Computed values

| compound | symmetry | theory | result |
|---|---|---|---|
| Ba3Ag4As4 | Immm, No. 71 | r2SCAN+rVV10 | shear modulus μ 29.6 GPa; Young's modulus (Y) 76.4 GPa; Poisson coefficient 0.29; ρ 7.07 g cm⁻³; bulk modulus B 60.8 GPa; universal elastic anisotropy index 0.45 |
| Ra2Cu2AmNbO8 | P4/mmm, No. 123 | r²SCAN | net magnetic moment μ 0.00 μB per atom |
| Ag3SnTe4 | I-42m | r2SCAN+rVV10 | interband contribution to ε2 at 0.5 eV 10; interband contribution to ε2 at 0.75 eV 10; interband contribution to ε2 at 1 eV 4.1; interband contribution to ε2 at 1.25 eV 3.3; interband contribution to ε2 at 1.5 eV 5.7; interband contribution to ε2 at 2 eV 4.5 |
| C16H14S4 | P21/c | r2SCAN+rVV10 | volume 10.8 Å3/atom |